Simulation summary

1. Co₄CuSn₅ (#123): optB86b-vdW electronic density of states near the Fermi level (within about 0.2 eV) 0.791 states/eV per atom, spin polarization near E_F -47.90 %, largest local magnetic moment (spin contribution) 0.625 Bohr magnetons
2. Nb₃B₄ (#71): rev-vdW-DF2 electronic density of states near the Fermi level (within about 0.2 eV) 0.296 states/eV per atom
3. Ru₄IrCoSi₂ (#115): BLYP electronic density of states near the Fermi level (within about 0.2 eV) 1.129 states/eV per atom, spin polarization near E_F -15.80 %, largest local magnetic moment (spin contribution) 0.984 Bohr magnetons
4. TiPd₂Cu₄ (#12): PBEsol electronic density of states near the Fermi level (within about 0.2 eV) 0.417 states/eV per atom
5. Sc₂Pb₃Ge (#6): MGGAC electronic density of states near the Fermi level (within about 0.2 eV) 0.474 states/eV per atom
6. Y₂Cu₂Se (#187): OFR2 electronic density of states near the Fermi level (within about 0.2 eV) 0.575 states/eV per atom
7. Cu₆BiSn (#187): HSE06 electronic density of states near the Fermi level (within about 0.2 eV) 0.209 states/eV per atom
8. CrB-type VB: HSE06 electronic density of states near the Fermi level (within about 0.2 eV) 0.201 states/eV per atom, average band velocity magnitude at E_F 4.989 10⁵ m/s
9. SrCuGe₃ (#107): r²SCAN electronic density of states near the Fermi level (within about 0.2 eV) 0.209 states/eV per atom
10. RuWPtAl (#216): r2SCAN+SOC electronic density of states near the Fermi level (within about 0.2 eV) 1.032 states/eV per atom
11. Nb₇Mo (#123), +0.75% (110) biaxial strain: optB86b-vdW electronic density of states near the Fermi level (within about 0.2 eV) 1.317 states/eV per atom
12. Rh8Ge (I4/mmm): PBEsol electronic density of states near the Fermi level (within about 0.2 eV) 1.489 states/eV per atom
13. Pb₂CdSeTe₂ (#139): AM05 electronic density of states near the Fermi level (within about 0.2 eV) 0.124 states/eV per atom
14. Re₃FePdNi₃ (#99), constrained to the Co₃FePdNi₃ lattice: HSE06 electronic density of states near the Fermi level (within about 0.2 eV) 0.570 states/eV per atom, spin polarization near E_F -17.42 %, largest local magnetic moment (spin contribution) 3.341 Bohr magnetons
15. Ta₄VMn₅ (#123), +1% (001) biaxial strain: r²SCAN electronic density of states near the Fermi level (within about 0.2 eV) 0.253 states/eV per atom, total energy per atom referenced to zero strain 4.669 meV/atom, average in-plane normal stress (+ tensile, − compressive) 5.370 GPa
16. NbWCN (#6), under biaxial strain of -1.5% in the (001) plane, other dimensions fixed: rev-vdW-DF2 electronic density of states near the Fermi level (within about 0.2 eV) 0.290 states/eV per atom
17. Ba₄Fe (#221): r²SCAN electronic density of states near the Fermi level (within about 0.2 eV) 0.725 states/eV per atom, spin polarization near E_F -53.45 %, G_Hill 7.20 GPa, Hill-averaged Young's modulus 17.92 GPa, elastic constant C11 20.92 GPa, elastic constant C12 7.04 GPa
18. CoNi2 (Cmcm): r²SCAN electronic density of states near the Fermi level (within about 0.2 eV) 0.895 states/eV per atom, spin polarization near E_F -69.31 %, G_Hill 94.71 GPa, Hill-averaged Young's modulus 248.2 GPa, largest local magnetic moment (spin contribution) 2.011 Bohr magnetons, VRH Poisson's ratio 0.310
19. W₃Al (#123): LDA electronic density of states near the Fermi level (within about 0.2 eV) 0.781 states/eV per atom
20. Nb₆MnMg (#200), uniaxial strain ε = -2.4% along [111]: HSE06 electronic density of states near the Fermi level (within about 0.2 eV) 0.520 states/eV per atom, total energy per atom referenced to zero strain -3.786 meV/atom, uniaxial stress σ (positive in tension) 3.502 GPa
21. LaNbB₄ (#191): HSE06 electronic density of states near the Fermi level (within about 0.2 eV) 0.119 states/eV per atom
22. ZrCu₂Sb (#194): r²SCAN electronic density of states near the Fermi level (within about 0.2 eV) 0.548 states/eV per atom
23. AgAl₂S₄ (#111), +1.5% (001) biaxial strain: BLYP electronic density of states near the Fermi level (within about 0.2 eV) 0.769 states/eV per atom, total energy per atom referenced to zero strain 2.429 meV/atom, average in-plane normal stress (+ tensile, − compressive) 1.076 GPa
24. D022 NbPd₃ (#139), +2.4% (001) biaxial strain: PBEsol electronic density of states near the Fermi level (within about 0.2 eV) 0.496 states/eV per atom, average band velocity magnitude at E_F 4.355 10⁵ m/s, total energy per atom referenced to zero strain 15.38 meV/atom, average in-plane normal stress (+ tensile, − compressive) 6.612 GPa
25. Al₅As₂Sb₃ (#166), uniaxial strain ε = -2% along [0001]: r²SCAN electronic density of states near the Fermi level (within about 0.2 eV) 0.369 states/eV per atom, total energy per atom referenced to zero strain 2.723 meV/atom, uniaxial stress σ (positive in tension) -1.940 GPa
26. V₅RuFe₄ (#123): MGGAC (remark: doubtful) electronic density of states near the Fermi level (within about 0.2 eV) 0.935 states/eV per atom, spin polarization near E_F 33.47 %, largest local magnetic moment (spin contribution) 2.025 Bohr magnetons
27. B2 PdCu (#221): HSE06 electronic density of states near the Fermi level (within about 0.2 eV) 0.205 states/eV per atom, average band velocity magnitude at E_F 10.02 10⁵ m/s
28. Mg₃Pd₄Ga₂ (#164): r2SCAN-L electronic density of states near the Fermi level (within about 0.2 eV) 0.365 states/eV per atom
29. Pt2AuCu2Pd3 (C2/m), +3.6% uniaxial strain along [010], other dimensions held: r²SCAN electronic density of states near the Fermi level (within about 0.2 eV) 0.767 states/eV per atom, total energy per atom referenced to zero strain 12.87 meV/atom, uniaxial stress σ (positive in tension) 7.764 GPa
30. Pt3Fe3Cu2 (Cmmm): PBEsol electronic density of states near the Fermi level (within about 0.2 eV) 0.691 states/eV per atom, spin polarization near E_F -55.57 %, largest local magnetic moment (spin contribution) 3.049 Bohr magnetons
31. LaFe₂Ge (#194): MGGAC electronic density of states near the Fermi level (within about 0.2 eV) 0.743 states/eV per atom, spin polarization near E_F -41.84 %, largest local magnetic moment (spin contribution) 2.435 Bohr magnetons
32. Zr₃IrCoNiAl₃ (#174): HSE06 electronic density of states near the Fermi level (within about 0.2 eV) 0.319 states/eV per atom